r2SCAN+rVV10//rev-vdW-DF2 run on single H atom bound to the Co/Si-terminated CoSi(100) slab already bearing 5.1 P adatoms per nm², 1.56 nm² surface supercell (remark: the same calculation in rev-vdW-DF2 missed its lab check on clean surfaces; the slab's lower magnetic state isn't used) finished: formation energy with H2(g) as the reference state = -0.29 eV
LAK on r2SCAN geometries run on amorphous phase of In-Ga-Zn-O with 5:1:6 cation stoichiometry, In atom (bonded to 5 O; 3.46 Å from the defect) at interstitial H (charge -1; as H on metal; nearest metals Zn at 1.6 Å, In at 2.0 Å, Zn at 2.4 Å, Zn at 2.6 Å and Zn at 3.2 Å) (remark: such values missed their lab check, which had only other elements; a learned potential made the glass; usually not the lowest form at this charge; includes a lasting rearrangement of the glass; the sign means little, as η is near 1) finished: ¹¹⁵In C_Q = -148 MHz
r2SCAN+rVV10 run on amorphous Si2N2O surface bearing 1.7 NH2 groups, 3.4 OH groups and 3.4 NH groups per square nanometer, etch step (*N)(*O)2Si(OH) + H2O(g) → (*O)2Si(OH)2 + *NH (H2O breaking the Si-N back bond), reaction site: Si, initial bonds to O: 1.62, 1.63 and 1.63 Å, to N: 1.71 Å, bond broken: 1.71 Å, cell area: 1.18 nm² (remark: not checked against measurements; its edge-sharing tetrahedra may be unusually reactive; one patch of a glass that a learned potential made; one site of one small amorphous model; the surface is metastable, as it has a lower form) finished: relative energy of the product (separated reactants = 0) = -0.32 eV
r2SCAN+rVV10 on rescaled rev-vdW-DF2 geometries run on outward O diffusion at the C49-TiSi2(021) surface with Si termination, axes a < c < b, the most weakly bound atom of an adsorbed layer of 9.8 O atoms/nm² (8 per cell), with the others left on the surface, from its most stable site up to 2.37 Å deep to that on the surface (remark: not checked against measurements; the real surface would probably be partly covered by its own adatoms; the layer reconstructs the surface, and other reconstructions may be lower; a whole plane shifted sideways, so it may depend on the slab's size; metastable, as a structure with another adatom moved lies over 1 eV lower; the highest saddle may be that of a move along the surface; not the effective barrier, as the route passes a lower minimum that would trap the atom) finished: energy of the saddle point relative to the starting site, without zero-point energy = 0.36 eV
harmonic transition-state theory on rev-vdW-DF2 run on Al(CH3)2Cl* → Al(CH3)Cl* + CH3* on Al-terminated RuAl(100) with 6.5 CH3 nm⁻² preadsorbed, 1.07 nm² surface supercell (remark: this method missed its lab check on clean surfaces' barriers; the saddle has no imaginary mode on a rigid slab; the layer rearranges into a higher form than its reference, and a lower one may exist; may be too fast, as any rise to the separated fragments isn't counted) finished: log10 of the probability of reaction per impinging gas molecule at 300 °C, provided the layer does not block it = -14.8
DFT (r2SCAN) run on aluminium arsenide [F-43m], under [100] uniaxial compressive stress finished: lowest vibrational frequency of a small supercell strained 24% in compression (rigid translations removed, imaginary shown as negative) = 2.21 THz
DD-PBE0 run on an O vacancy holding one H in amorphous In-Sn-Zn oxide (In:Sn:Zn = 1:1:1), mean over sites, Fermi level at the conduction band minimum, against ½O2 and ½H2 (remark: a learned potential made the glass; not checked against measurements; some of its traps are shallow in r2SCAN, and may ionise in a larger cell; at some sites another trap is over 1 eV lower) finished: formation energy of the defect in the -1 charge state = 4.41 eV
HSE06 on r2SCAN+rVV10 geometries run on monoclinic (P21/c) Hf0.5Zr0.5O2 with N on 3.12% of the anion sites and F on 3.12% of the anion sites, stress-free, one quasi-random Hf16Zr16O60N2F2 cell (remark: not checked against measurements) finished: total energy difference with respect to the polar Pca2_1 polymorph = -72.9 meV per formula unit
hybrid DFT (HSE06) run on polar orthorhombic hafnium(IV) oxide [Pca21], F–H defect pair (F_O–H_i), charge -1, spin 1/2, on the O site with 3 Hf at a mean 2.10 Å, about C1 symmetry, nucleus: O with 4 Hf at 2.10 to 2.24 Å, 3.93 Å from the atom with the most spin (remark: this charge is never the stable one; the electron may be partly the host's own) finished: principal component of A(¹⁷O) with the smallest absolute value = -8.68 MHz, ¹⁷O principal hyperfine coupling constant (middle by magnitude) = -8.78 MHz, ¹⁷O A-tensor eigenvalue of largest magnitude = -19.7 MHz, core contribution to the ¹⁷O Fermi contact term = 2.10 MHz
r2SCAN+rVV10 run on Zn and Si co-doped wurtzite Al0.67Sc0.33N (2.08% and 2.08% of cation sites, respectively), stress-free, one Al30Sc16SiZnN48 SQS, homogeneous ferroelectric reversal along the path through the layered-hexagonal nonpolar reference finished: mean anion travel with respect to the cation sublattice = 1.059 Å, effective anion charge averaged over the switching path = -3.02 e
DD-RSH-CAM run on Si2CN4 [Aea2], interstitial Pt finished: closest platinum–carbon distance, charge state -3 = 1.97 Å, closest platinum–carbon distance, charge state -4 = 1.87 Å
B3LYP-D4/C-PCM run on Sn-N bond-breaking reaction in wet etching of an oxidized tin nitride surface (modeled as the cluster Sn(OH)3-NHSn(OH)3) by aqueous HCl, 1 M pre-complexed etchant, +3 explicit H2O, new metal-ligand bond forms first (remark: this method missed its lab check; the metal has fewer neighbors than in many solids, so may react far more easily than its film; the metal may hold too few waters; ωB97M-V's barriers on metals are below measured ones; forms with a further bridge, which can be much lower, were left out) finished: Gibbs free energy increase at 25 °C between the two points that define the ωB97M-V barrier = 65.9 kJ mol⁻¹